Simulation summary

NiPtK4H4 (110) surface [P4/mmm], 11.4 Å film
functional: PET-OMat-S+D3(BJ) (machine-learned potential)
surface energy: 0.4 J/m2

AgCo (11-20) surface [R-3m], 9.3 Å film
functional: GGA-PBEsol
surface energy: 1.4 J/m2

fluorite-type CuAl2 (110) surface, 8.2 Å film
functional: GGA-PBE
surface energy: 1.3 J/m2

rock-salt titanium mononitride (001) surface [Fm-3m], 19.1 Å film
functional: PW91
remark: doubtful: it includes the strain energy of another functional's geometry
surface energy: 1.3 J/m2

AgPd2AuSn2 [P-3m1], (10-10) surface, 8.0 Å film
functional: SevenNet-0 (machine-learned potential)
remark: doubtful: the cells may differ in a second way, such as a distortion that only some of them made, so their differences needn't come from the stated change
surface energy: 0.5 J/m2

beta-TaNO [P21/c], (001) surface, 10.3 Å film
functional: SevenNet-0 (machine-learned potential)
surface energy: 1.5 J/m2

In2GaSb3 [I-4m2], (100) surface, 4.5 Å film
functional: DFT-LDA
remark: doubtful: it includes the strain energy of another functional's geometry
surface energy: 0.5 J/m2

L11 NiCu (11-20) surface, 5.0 Å film
functional: GGA-PBEsol
surface energy: 2.4 J/m2